PBE predicts that NiRu (P4/mmm, #123) has a formation energy of 0.2 eV atom⁻¹. optB88-vdW gives NbSn₂S₅Se (P3m1, #156) (remark: doubtful: it includes the strain energy of another functional's geometry) a formation energy of -0.6 eV atom⁻¹. PBEsol predicts that platinum digermanide (Pnnm, #58) has a formation energy of -0.4 eV atom⁻¹. PET-OMat-S (machine-learned potential) gives MoFeCuZn (P4mm, #99) a formation energy of 0.1 eV atom⁻¹. r2SCAN gives TiTaN₂ (R-3m, #166) a formation energy of -1.5 eV atom⁻¹. LDA gives Sc₃In₂GaN₆ (C2/m, #12) a formation energy of -1.1 eV atom⁻¹. PBE gives ordered Co₂Hf₀.₅Zr₀.₅V₂ (Cmmm, #65) (remark: doubtful: it includes the strain energy of another functional's geometry) a formation energy of 0.1 eV atom⁻¹. WC gives B2 cobalt monoaluminide (Pm-3m, #221) a formation energy of -0.6 eV atom⁻¹. In the lab, it shows a formation enthalpy of -113 kJ/mol. r²SCAN+rVV10 predicts that Co2Si (P63/mmc) (remark: doubtful: it includes the strain energy of another functional's geometry) has a formation energy of -0.2 eV atom⁻¹. When Co2Si (Pnma) is measured, the formation enthalpy is -115 kJ/mol (298 K). r2SCAN predicts that RbAu3S2 (C2/m) has a formation energy of -0.4 eV atom⁻¹. PET-MAD-S 1.6 (machine-learned potential) gives Ti4AlC2Bi (P-6m2) a formation energy of -0.7 eV atom⁻¹. MACE-MPA-0 (machine-learned potential) predicts that InCuGa₂O₄ (P-6m2, #187) has a formation energy of -1.5 eV atom⁻¹. PBE predicts that ordered PtGe₀.₅Si₀.₅ (P2₁/m, #11) has a formation energy of -0.5 eV atom⁻¹. PBEsol gives PbMg₃Se₂Te₂ (Cm, #8) a formation energy of -0.8 eV atom⁻¹. MACE-MPA-0 (machine-learned potential) gives HfVN₂ (P3m1, #156) a formation energy of -1.4 eV atom⁻¹. r2SCAN predicts that a 2D sheet of MoSnS₂Se₂ has a formation energy of -0.4 eV atom⁻¹. r2SCAN gives WCo₃GeSi₃ (R3, #146) (remark: doubtful: it includes the strain energy of another functional's geometry) a formation energy of -0.2 eV atom⁻¹. PBEsol gives CrFeCu₄Ge₂ (R-3m, #166) a formation energy of 0.2 eV atom⁻¹. PBE gives Mg₃Zn₃S₅Te (P3m1, #156) a formation energy of -1.0 eV atom⁻¹. SevenNet-l3i5 (machine-learned potential) gives HfZr3Se8 (I-42m) a formation energy of -1.1 eV atom⁻¹. PBE+D3(BJ) predicts that ZrTaSe2Te2 (Cm) has a formation energy of -0.8 eV atom⁻¹. r2SCAN predicts that tungsten hemicarbide (Pbcn, #60) has a formation energy of 0.0 eV atom⁻¹. When W2C (phase not stated) is measured, the formation enthalpy is -26.359 kJ/mol (298 K). r2SCAN gives ordered Al₀.₇₅In₀.₂₅N (Pm-3m, #221) a formation energy of -0.8 eV atom⁻¹. SevenNet-l3i5 (machine-learned potential) predicts that SrHg₂Si₂ (Imm2, #44) has a formation energy of -0.1 eV atom⁻¹.